DFT results

With GGA-PBEsol, we obtain for Mo<sub>5</sub>Ti<sub>3</sub> (Im-3m) (remark: without LO-TO splitting) a highest zone-center phonon of 275 cm-1. With PBEsol+SOC, we obtain for ordered Sn<sub>0.25</sub>Si<sub>0.75</sub> (P-4m2) (under 0.5 GPa) (remark: without LO-TO splitting) a highest zone-center phonon of 457 cm-1.